First-principles data

DFT (r2SCAN) run on Au1 Ga3 (space group No. 225) (remark: doubtful: it includes the strain energy of another functional's geometry) finished: E_f = 0.09 eV/atom
MACE-MPA-0 (machine-learned potential) run on Ni2AlSb (space group P4mm) finished: cell volume per atom = 15.0 Å^3/atom